We ran hybrid DFT (HSE06) on PdSrAs (P-6m2) and found that its volume is 23.7 Å³ per atom. We ran DFT-PBEsol on Pt5La2Si2 (P4/mmm) (at the lattice parameters of Y2Pt5Si2) (remark: doubtful) and found that its density of states within about 0.2 eV of the Fermi level is 0.504 states/eV per atom. When CoMn3 (P-4m2) is calculated with DFT-PBEsol, the density of states within about 0.4 eV of the Fermi level is 1.252 states/eV per atom and the largest spin moment on one atom is 0.971 μB. We ran DFT (r2SCAN) on Zr3Ni (Pm-3n) and found that its density of states within about 0.2 eV of the Fermi level is 1.204 states/eV per atom, its elastic constant C11 is 169.2 GPa, its elastic constant C12 is 84.70 GPa and its elastic constant C44 is -17.40 GPa. We ran SCAN+rVV10 on Bi3AsTe6 (R3m) (remark: doubtful: it includes the strain energy of another functional's geometry) and found that its formation energy is -0.09 eV per atom. When Al2Sr3O6 (I4/mmm) is calculated with DFT (LDA), the hole mass (harmonic mean over directions) is 1.054 m_e. When PdPt2LaCa2Ge3 (Amm2) is calculated with hybrid DFT (HSE06), the formation energy is -0.90 eV per atom. We ran hybrid DFT (HSE06) on ScPtCo2 (P4/mmm) and found that its bulk modulus is 135 GPa. When BiY2Te (Fd-3m) is calculated with DFT-PBEsol, the density of states within about 0.4 eV of the Fermi level is 0.415 states/eV per atom and the energy relative to the R-3m order is -0.133 meV/atom. We ran DFT (r2SCAN) on Pb3Zn2S3Se2 (R-3m) and found that its volume is 23.2 Å³ per atom. When TiHf2O5 (Cmc2_1) (external pressure of 2 GPa) is calculated with r²SCAN+D3(BJ), the net magnetic moment is 0.25 μB per atom. When Al2Rh (Fm-3m) is calculated with DFT (r2SCAN), the elastic constant C44 is 42.61 GPa, the Poisson's ratio (Hill average) is 0.364, the longitudinal speed of sound in a polycrystal is 6.004 km/s, the transverse speed of sound in a polycrystal is 2.775 km/s and the elastic Debye temperature is 365.6 K. We ran hybrid DFT (HSE06) on ordered BeSn0.5Ge0.5P0.5As1.5 (P1) (external pressure of 1.5 GPa) and found that its longest distance from Ge to its first shell of neighbours is 2.438 Å and its change in volume is -1.867 %. When AlIrRh (Fmmm) (at the lattice parameters of RhCoAl) is calculated with DFT-PBEsol, the density of states within about 0.2 eV of the Fermi level is 0.633 states/eV per atom. We ran DFT-PBEsol on HgPbS2 (P3m1) (external pressure of 2 GPa) and found that its hole mass (harmonic mean over directions) is 0.607 m_e. We ran HSE06+D3 on C5H13Cl3N2Zn (P2_1) (external pressure of 6 GPa) and found that its theoretical smallest direct gap is 7.108 eV.